Computed values

tetragonal In2CdCl4 in I4/mmm | HSE06 | calculated Eg^dir 3.27 eV
monoclinic IrCsO4 in C2/c | r2SCAN | volume 20.0 Å³ per atom
tetragonal NiTc3Y2B4 in P-4m2, no spin | r²SCAN+rVV10 | volume 13.7 Å³ per atom
CuMn2InTe4 in I-42m, double counting: following, kelvin: 600 | PBEsol+DMFT at 600 K, paramagnetic | energy gap from paramagnetic DMFT 0.9 eV | max. long-lived local moment mz (DMFT, PM phase) 4.8 μB | largest DMFT instantaneous local moment m_inst along the spin quantisation axis 4.79 μB
monoclinic Al4GeO8 in C2/m | HSE06 | formation energy -2.82 eV/atom
hexagonal NbNaS2 in P-6m2 | r²SCAN+rVV10 | net spin moment 0.00 Bohr magnetons per atom
orthorhombic MoVS2Br2 in Imm2 | r²SCAN+D4 | formation energy -1.06 eV/atom
monoclinic NbMnI4 in P2/m | r²SCAN+U+rVV10 | formation energy -0.64 eV/atom